RPBE + transition-state theory with r2SCAN vibrations gives iridium monosilicide (IrSi) (Pnma, orthorhombic) (0.2 atomic percent excess iridium) (remark: the same calculation in r2SCAN missed its lab check on diffusion in compounds; the perfect crystal would probably distort at 0 K; the crystal distorts easily, so it may depend on the cell; may not be converged with the cell's size; a lower path may exist) a Arrhenius activation energy at 300 °C of the net-transport (not tracer) diffusivity of Ir (along b) of 1.07 eV, a log10 of the net-transport (not tracer) diffusivity of Ir in cm²/s at 100 °C (along b) of -21.4, a log10 of the net-transport (not tracer) diffusivity of Ir in cm²/s at 300 °C (along b) of -16.3 and a log10 of the net-transport (not tracer) diffusivity of Ir in cm²/s at 400 °C (along b) of -14.9.